r2SCAN gives Al₂TiO₅ (aluminum titanium oxide) in Cmc2₁ an average second-order on-site IFC of Al atoms of 306 N/m, an average second-order on-site IFC of Ti atoms of 446 N/m and an average second-order on-site IFC of O atoms of 272 N/m.
r2SCAN gives benitoite-type CaKP₃O₉ an average second-order on-site IFC of K atoms of 35 N/m, an average second-order on-site IFC of Ca atoms of 147 N/m, an average second-order on-site IFC of P atoms of 1039 N/m and an average second-order on-site IFC of O atoms of 383 N/m.
r2SCAN gives B19 AuTi in Pmma an average second-order on-site IFC of Ti atoms of 103 N/m and an average second-order on-site IFC of Au atoms of 113 N/m.
r2SCAN gives CdNaPO₄ in Pnma an average second-order on-site IFC of Na atoms of 64 N/m, an average second-order on-site IFC of Cd atoms of 143 N/m, an average second-order on-site IFC of P atoms of 978 N/m and an average second-order on-site IFC of O atoms of 317 N/m.
r2SCAN predicts that monazite-type CaSO₄ in P2₁/c has an average second-order on-site IFC of Ca atoms of 97 N/m, an average second-order on-site IFC of S atoms of 1255 N/m and an average second-order on-site IFC of O atoms of 368 N/m.
r2SCAN+rVV10 gives In₂SeS₂ in I4₁md an average second-order on-site IFC of In atoms of 162 N/m, an average second-order on-site IFC of Se atoms of 103 N/m and an average second-order on-site IFC of S atoms of 134 N/m.
r2SCAN gives CaAg₂O₄ (calcium silver oxide) in I4₁/a an average second-order on-site IFC of Ag atoms of 401 N/m, an average second-order on-site IFC of Ca atoms of 96 N/m and an average second-order on-site IFC of O atoms of 194 N/m.
r2SCAN+rVV10 gives Sr₃Ge₂P₄ in P2₁/c an average second-order on-site IFC of Sr atoms of 77 N/m, an average second-order on-site IFC of Ge atoms of 184 N/m and an average second-order on-site IFC of P atoms of 120 N/m.